Simulation summary

- hydroxylated α-cristobalite SiO2(101) (single silanols, 4.9 OH/nm²), band of the Si-O stretch of O bonded to Hf and Si (mixed with the Hf-O stretch of O bonded to Hf and Si; one mode per cell) at the reacting site after the step O-HfCl3* + H2Se → O-HfCl2(SeH)* + HCl (earlier: HfCl4 binds at O-H and loses Cl as HCl), in-plane cell area of 1.6 nm²: PBEsol (remark: not checked against measurements; the product may have lower forms; rough, from few k-points) IR intensity per cell summed over both in-plane directions 300 km/mol
- monoclinic HfO2 in P21/c, Sn on Hf's site next to interstitial H, net spin 0 μB at charge -1 and 1 μB at charge -2, in a metastable form at charge -1: DD-r2SCAN (remark: one charge is never the lowest (negative U); the pair isn't bound at some charges; such values missed their lab check) relaxation energy in charge state -1, from the equilibrium geometry of charge state -2 1.51 eV, dimensionless Huang–Rhys coupling constant S for the defect relaxing in charge state -1 from its charge -2 geometry 31, effective harmonic phonon energy of the q = -1 potential energy curve in the -1/-2 configuration coordinate diagram 44 meV, effective harmonic phonon energy of the q = -2 potential energy curve in the -1/-2 configuration coordinate diagram 34 meV
- monoclinic O2Zr in P2_1/c, chlorine-tantalum pair (Cl_O–Ta_Zr), -1 charge state, spin-1/2, at the O site with 3 Zr neighbors at an average distance of 2.09 Å, near-C1 symmetry: DD-PBE0 on HSE06 geometries (remark: this charge is never the stable one) total chlorine spin population 0.03 electrons, total oxygen spin population 0.23 electrons, total tantalum spin population 0.69 electrons, total zirconium spin population 0.05 electrons
- clean (2 × 1) Si(001) surface, band of the As-H stretch of AsH2 bonded to Si (the higher in wavenumber of 2 such; one mode per cell) at the reacting site after the step AsH3(g) → AsH2* + H* (at the two atoms of one dimer (bare Si and bare Sn)), in-plane cell area of 2.4 nm²: PBEsol (remark: not checked against measurements; the product may have lower forms) surface-normal component of the infrared intensity per cell 2.0 km/mol